Calculated properties

* triclinic C₈H₂₀Br₂CoO₆ (P1̄, No. 2): r2SCAN+rVV10 mean on-site force constant Φ_ii of Co 155 N/m, mean on-site force constant Φ_ii of H 233 N/m, mean on-site force constant Φ_ii of C 816 N/m, mean on-site force constant Φ_ii of O 481 N/m, mean on-site force constant Φ_ii of Br 53 N/m
* tetragonal MgBeSn₂As₄ (I4̄, No. 82): r2SCAN+rVV10 mean on-site force constant Φ_ii of Mg 110 N/m, mean on-site force constant Φ_ii of Be 105 N/m, mean on-site force constant Φ_ii of Sn 168 N/m, mean on-site force constant Φ_ii of As 150 N/m
* orthorhombic K₂Ni₃S₄ (Fddd, No. 70): DFT-r2SCAN mean on-site force constant Φ_ii of K 24 N/m, mean on-site force constant Φ_ii of Ni 187 N/m, mean on-site force constant Φ_ii of S 145 N/m
* triclinic C₁₀H₁₂CdN₄O₄ (P1̄, No. 2): r2SCAN+rVV10 mean on-site force constant Φ_ii of Cd 135 N/m, mean on-site force constant Φ_ii of C 826 N/m, mean on-site force constant Φ_ii of O 403 N/m, mean on-site force constant Φ_ii of N 746 N/m, mean on-site force constant Φ_ii of H 225 N/m
* orthorhombic Co₅B₁₆ (Pmma, No. 51): DFT-r2SCAN mean on-site force constant Φ_ii of Co 245 N/m, mean on-site force constant Φ_ii of B 287 N/m
* Cu4TiS4 (I-42m): DFT-r2SCAN mean on-site force constant Φ_ii of Cu 69 N/m, mean on-site force constant Φ_ii of Ti 300 N/m, mean on-site force constant Φ_ii of S 158 N/m
* rhombohedral indium monosulfide (InS) (R3̄m, No. 166): r2SCAN+rVV10 mean on-site force constant Φ_ii of In 141 N/m, mean on-site force constant Φ_ii of S 125 N/m
* rhombohedral LuZnPO (R3̄m, No. 166): DFT-r2SCAN mean on-site force constant Φ_ii of Lu 180 N/m, mean on-site force constant Φ_ii of Zn 110 N/m, mean on-site force constant Φ_ii of P 169 N/m, mean on-site force constant Φ_ii of O 158 N/m
* tetragonal Ca₄GeS₅ (I4, No. 79): DFT-r2SCAN mean on-site force constant Φ_ii of Ca 88 N/m, mean on-site force constant Φ_ii of Ge 67 N/m, mean on-site force constant Φ_ii of S 88 N/m
* cubic Lu₂MnSe₄ (Fd3̄m, No. 227): r2SCAN+rVV10 mean on-site force constant Φ_ii of Lu 131 N/m, mean on-site force constant Φ_ii of Mn 90 N/m, mean on-site force constant Φ_ii of Se 109 N/m
* tetragonal Cu₂InAlTe₄ (I4̄2m, No. 121): r2SCAN+rVV10 mean on-site force constant Φ_ii of Cu 67 N/m, mean on-site force constant Φ_ii of In 115 N/m, mean on-site force constant Φ_ii of Al 133 N/m, mean on-site force constant Φ_ii of Te 128 N/m
* monoclinic BiSbTe₃ (P2/m, No. 10): r2SCAN+rVV10 mean on-site force constant Φ_ii of Bi 72 N/m, mean on-site force constant Φ_ii of Sb 66 N/m, mean on-site force constant Φ_ii of Te 66 N/m